{"formula": "zincblende aluminium arsenide", "sg": "F-43m, cubic", "case": "Sn-for-As substitution, charge state -1", "xc": "r²SCAN", "distance from Sn to Al (the 4 nearest Al) [Å]": 2.55, "stretching force constant between Sn and Al (the 4 nearest Al) [eV/Å²]": 7.4}
{"formula": "H-covered Si(001)-2×1", "case": "band of the Si-B stretch of BH2 bonded to two Si (mixed with the wag of BH2 bonded to two Si; motion of the slab's own bonds; the higher in wavenumber of 2 such; one mode per cell) at the reacting site after the step BH3(g) + H* → BH2* + H2(g) (at a surface Si atom), 2.4 nm² cell", "xc": "GGA-PBEsol", "remark": "not checked against measurements; the product may have lower forms", "infrared intensity (per cell, field normal to the surface) [km/mol]": 0.3}
{"formula": "two-atom system of uncharged S and K in free space", "case": "lowest-lying state found, measured from the free-atom dissociation limit", "xc": "scalar-relativistic LDA", "remark": "not checked against measurements", "interaction energy (1 Å apart) [eV]": 80.32, "interaction energy (1.1 Å apart) [eV]": 50.57, "interaction energy (1.2 Å apart) [eV]": 32.21, "interaction energy (1.3 Å apart) [eV]": 20.89, "interaction energy (1.4 Å apart) [eV]": 13.90, "interaction energy (1.5 Å apart) [eV]": 9.176}
{"formula": "alpha-cristobalite SiO₂ (101) surface carrying 4.9 × 10¹⁴ single silanols/cm²", "case": "band of the O-H stretch of hydrogen-bonded OH bonded to Si (the lower in wavenumber of 2 such; one mode per cell) at the reacting site after the step O-H* + Hf(MeCp)2Me(OMe) → O-Hf(MeCp)2(OMe)* + CH4, 1.6 nm² supercell", "xc": "r2SCAN+rVV10", "remark": "the product may have lower forms", "mean length of the stretching bonds [Å]": 0.978, "Cartesian force constant between the bond's two atoms (along the bond) [eV/Å²]": 42.2, "hydrogen-bond length from H to O [Å]": 1.93}
{"formula": "(100)-oriented Si₀.₅Ge₀.₅ with a 2×1 surface whose dimer atoms each carry one H", "case": "etch step (*Ge)2(*SiH)Ge(OH) + H2O(g) → (*Ge)(*SiH)Ge(OH)2 + *GeH (H2O breaking the Ge-Ge back bond), 1.22 nm² supercell", "xc": "rev-vdW-DF2//r2SCAN+rVV10", "remark": "r2SCAN+rVV10 missed its lab check on barriers; one random arrangement of the alloy", "activation barrier (from the adsorbed state) [eV]": 1.55, "transition-state energy (relative to the separated reactants) [eV]": 1.11, "reverse barrier [eV]": 0.74}
{"formula": "4H-SiC", "sg": "P63mc", "case": "Ti on Si's site next to interstitial C, 4H polytype, charge +2, Cs symmetry, local vibrational mode: the highest of 2, mainly a stretch of C-C", "xc": "PBEsol at r2SCAN's lattice", "harmonic wavenumber [cm-1]": 1637}
{"formula": "clean ZnO(10-10) surface (wurtzite, B4)", "case": "reaction HfCl3* → HfCl2* + Cl* (further dissociation; following HfCl4 → HfCl3* + Cl*; the grafted Hf is bonded to three O of the surface), surface cell area 1.34 nm²", "xc": "transition-state theory on ωB97M-V//r2SCAN+rVV10", "remark": "not checked against measurements", "log10 of the rate constant of crossing the barrier in s⁻¹ (100 °C)": 11.8, "log10 of the rate constant of crossing the barrier in s⁻¹ (200 °C)": 12.0, "log10 of the rate constant of crossing the barrier in s⁻¹ (300 °C)": 12.1, "log10 of the rate constant of crossing the barrier in s⁻¹ (400 °C)": 12.2}
{"formula": "Si–Si cleavage step in silicon wet etching by aqueous HO₂⁻ (cluster model Si(SiH₃)F₂-SiH₃, no O–O cleavage)", "case": "with 3 extra explicit water molecules and 1 M etchant, via an associative route", "xc": "ωB97M-V/C-PCM//B3LYP-D4", "remark": "this method missed its lab check; rough, as its top isn't a saddle", "Gibbs energy barrier at 25 °C (largest rise from the reactants or any minimum reached first, even off the path) [kJ/mol]": 80.2, "log10 of the Eyring rate per bond in s⁻¹ (25 °C, 1 mol/L of etchant)": -1.2}
{"formula": "N at the Σ13 (31-40)[0001] symmetric tilt grain boundary in hcp Ru", "case": "one solute atom per 0.83 nm²", "xc": "RPBE", "remark": "only its sign in r2SCAN was checked against measurements; the host has moments that may be an artifact", "Rice-Wang change in the work of separation per solute atom (negative if embrittling) (solute at its most stable site on either fracture surface) [eV]": -1.31}
{"formula": "Cu", "sg": "Fm-3m", "case": "Rh on Cu's site", "xc": "GGA-PBEsol", "remark": "this method missed its lab check", "relaxation volume [Å³]": 2.9, "slope of the formation energy with tensile biaxial strain in the (111) plane [meV/%]": -39, "slope of the formation energy with tensile strain under uniaxial stress along [100] [meV/%]": -5}
{"formula": "trimolybdenum silicide", "sg": "Pm-3n, cubic", "case": "O in an interstitial position, lowest-energy site, O referenced to H₂O with H₂ as by-product", "xc": "PBEsol on rescaled r2SCAN geometries", "remark": "not checked against measurements", "solution energy (without zero-point energy) [eV]": 3.17, "solution energy (with zero-point energy from r2SCAN) [eV]": 2.98}
{"formula": "tetragonal HfO₂:Y,Nb (P42/nmc, 6.25% Y and 6.25% Nb relative to all cations)", "case": "stress-free, Hf₂₈Y₂Nb₂O₆₄ SQS supercell, one configuration", "xc": "HSE", "remark": "the same calculation in r2SCAN+rVV10 missed its lab check; the tetragonal cell is distorted, and is tetragonal only on average; the cell is held, and may deform if free", "mean static permittivity (at fixed strain)": 41.8, "lowest principal static permittivity (at fixed strain)": 21.1, "middle principal static permittivity (at fixed strain)": 43.8, "highest principal static permittivity (at fixed strain)": 60.5}
{"formula": "a-InGaZnO₄ functionalized with OH at 6.9 groups/nm²", "case": "B atom (in B2H5; bonded to 4 H and B) of reacted B2H6 (split into B2H5 (on O) and H (on Ga)), coverage 0.86 × 10¹⁴ cm⁻²", "xc": "PBEsol ΔSCF on r2SCAN+rVV10 geometries", "remark": "its lab check passed, but had no case like this; one small patch, and a learned potential made the glass; the surface is metastable, as it has a lower form; other products may be lower", "core-level B 1s binding energy (from the vacuum level of the adsorbate-free surface, calibrated to one measured line) [eV]": 194.84}
{"formula": "interstitial B at the coincidence interface of Si-terminated CoSi2(111) with β-Si3N4(0001)", "case": "0.49 nm² of interface per solute atom, surface cell ratio 4:1, relative rotation 0°, residual Si₃N₄ strain -1.2% / -1.2%", "xc": "RPBE", "remark": "the same calculation in r2SCAN missed its lab check; an idealized interface, with no sites tried inside the Si3N4; the fracture surfaces are metastable", "Rice-Wang change in the work of separation per solute atom (negative if embrittling) (solute on the CoSi2 fracture surface) [eV]": -0.39}
{"formula": "amorphous In-Ga-O with In:Ga = 1:2", "case": "O atom (bonded to 3 In and 1 Ga; to 2 In and 1 Ga without the defect; 2.74 Å from the defect) at an O vacancy (charge +2; the missing O was bonded to 4 In; nearest metals In at 2.0 Å, In at 2.2 Å, In at 2.5 Å, Ga at 3.2 Å and In at 3.5 Å)", "xc": "r²SCAN", "remark": "such values missed their lab check; a learned potential made the glass; includes a lasting rearrangement of the glass", "quadrupole coupling C_Q of ¹⁷O [MHz]": 6.16, "field-gradient asymmetry η": 0.17}
{"formula": "(110)-oriented rutile TiO₂ whose fluorinated surface holds 5.2 terminal and 5.2 bridging F ligands per square nanometre", "case": "etch step *TiF2 + *O + HF(g) + HF(g) → *TiF2-F + *O-H + HF(g) (HF splitting its H-F bond over TiF2 and O, with a second HF as the proton's relay), site with one Ti initially coordinated to four O (1.86, 1.90, 1.90, 2.02 Å) and two F (1.97, 1.97 Å), 1.15 nm² surface cell", "xc": "rev-vdW-DF2//r2SCAN+rVV10", "remark": "not checked against measurements; a better way to the gas may need less; sensitive to the slab's thickness; the surface is metastable, as it has a lower form", "overall barrier (largest rise from any state to a later one, desorption included) [eV]": 1.16}